Calculated properties

crystal & system & theory & result \\
\hline
gas-phase protolysis NbH3Cp2 + N2H4 → NbH3(NH2NH)Cp + CpH & - & ωB97X-D3(BJ) & Nb–N internuclear separation for the new bond in the first-listed product 1.99 angstrom; Nb-N Mayer BO (bond formed, product 1) 1.21; Hirshfeld stockholder charge on the first product's niobium atom 0.47 e; interatomic distance R(H-C) of the newly created bond in the second product 1.11 angstrom; Mayer bond order between the newly bonded H and C atoms in the second product 0.92 \\
an intermediate of the gas-phase ligand exchange Nb((CH3)3CN)(N(CH3)2)3 + SiH2I2 → Nb((CH3)3CN)(N(CH3)2)2I + SiH2IN(CH3)2 & singlet, with both the old and the new bonds & ωB97X-D3(BJ) & interatomic distance R(Nb-N) for the bond cleaved during the reaction 2.24 angstrom; Nb-N Mayer bond order (bond broken by the reaction) 0.43; interatomic distance R(Si-I) for the bond cleaved during the reaction 2.52 angstrom; Si-I Mayer bond order (bond broken by the reaction) 0.86; Nb–I distance (bond formed in the reaction) 2.97 angstrom; Mayer bond index of the Nb-I bond that the reaction creates 0.51 \\